r2SCAN predicts that neutral V_Cu in Cu6CrO8 (space group Fm-3m, no. 225) (30 atoms/cell) (remark: doubtful: the cells may be in different spin or electronic states, so their differences needn't come from the stated change) has a density of electronic states g(E) within roughly 0.4 eV on either side of the Fermi level of 0.273 states/eV per atom, a spin polarization around the Fermi energy of 11.03 %, a cell spin magnetic moment of 8.786 μ_B and a maximum atom-resolved spin moment of 2.473 μ_B.

DSH gives Hf_Mg in wolframite-type MgMoO4 (substitution level 1/4) a computed E_LUMO − E_HOMO of 2.154 eV, a cell spin magnetic moment of 2 μ_B and a maximum atom-resolved spin moment of 0.612 μ_B.

LDA predicts that a (11-20) slab of LaZnAsN (space group P63mc, no. 186) (t_film = 6.0 Å) has a WF of 4.2 eV.

HSE06 predicts that a (10-10) slab of ScPt3Al2 (space group P63/mmc, no. 194) (t_film = 3.7 Å) (remark: doubtful: it includes the strain energy of another functional's geometry) has an E_surf of 2.0 J/m2.